DFT results

1. diamond cubic Si, indium–aluminum defect pair (InSi–AlSi): DFT-HSE06 binding energy (positive if they attract) (Fermi level at the valence band's top) 0.89 eV, binding energy (positive if they attract) (Fermi level at mid-gap) -0.12 eV, binding energy (positive if they attract) (Fermi level at the conduction band's bottom) -0.73 eV, binding energy (positive if they attract) (between neutral defects) 0.89 eV
2. Sr₃Ga₂P₄ (C2/c), (1 1 0) face, top layer Sr, then P, from the bulk band edges: DFT-r2SCAN ionization energy 3.1 eV
3. Ti₅VC₃ (C2/m), (0 1 0) face, top layer 3 Ti, then Ti₄V₂C₆: DFT-r2SCAN work function 3.5 eV
4. Ca2Ni3 (Cmce), (110) surface, ending in Ni over CaNi: DFT-r2SCAN work function 3.3 eV